DFT results

Calculations on ScMg2 (space group P63/mmc) with DFT-r2SCAN yield an E_form of 0.01 eV atom⁻¹. Calculations on ThN2H2 (space group Pnma) with r2SCAN+rVV10 yield a volume of 11.3 Å³ per atom. Calculations on LaRuGe₃ (space group I4mm) with r2SCAN+rVV10 yield a ρ_calc of 7.71 g/cm^3, a decomposition energy (negative if stable) of -39 meV/atom, a cohesive energy of the solid of 5.30 eV atom⁻¹ and an electronic DOS g(EF) of 0.38 per eV per atom. With DFT-r2SCAN, we obtain for the K₂SnO₃(011) surface (space group Pnma) a surface energy σ of 0.44 J m-2. With VASP (mBJ), we obtain for AlGaIn₂Sb₄ under −2% strain a radiative recombination rate constant B of 1.04 10⁻¹⁰ cm³/s, a log₁₀ of the direct h-h-e Auger–Meitner coefficient Cp of -29.71 cm⁶/s and an energy offset of the lowest satellite valley (X or L) of -0.0727 eV. With BEEF-vdW, on RPBE's structures, we obtain for the MgAu₈(001) surface (space group C2/m) an energy of adsorption Ead of oxygen at the BEEF-vdW level of 2.68 eV. Calculations on NbCu₂Si₂ (space group I4/mmm) with DFT-r2SCAN yield a ρ_calc of 6.78 g/cm^3, a decomposition energy (negative if stable) of 200 meV/atom, a cohesive energy of the solid of 4.88 eV atom⁻¹ and an electronic DOS g(EF) of 0.41 per eV per atom. Calculations on Al2O3: the α-Al2O3(0001) surface with 2 F, 2 O and 2 H added, structure 6412f1 with our DFT code (PBEsol) yield a net change in energy since the start of -0.05 eV. Calculations on the TiGe₃O₈(001) surface (space group P4̄m2) (against: Si) with r2SCAN+rVV10 yield an ionization energy calculated with the slab's functional of 8.65 eV and an electron affinity calculated with the slab's functional of 5.21 eV. With HSE06, with the vacuum from r2SCAN, we obtain for the Th₃O₄NF(100) surface (space group Imm2) a HSE06 ionization potential of 4.57 eV and a depth of the HSE06 conduction band minimum below the vacuum level of -0.20 eV. With r2SCAN+rVV10, we obtain for BaSbO₂Br (space group P4/nmm) a magnetic moment per atom of 0.00 μB/atom. Calculations on the ThTeO₄(010) surface (space group Pca2₁) with r2SCAN+rVV10 yield an ionization potential (semilocal DFT) of 5.19 eV and an EA (semi-local DFT) of 1.89 eV.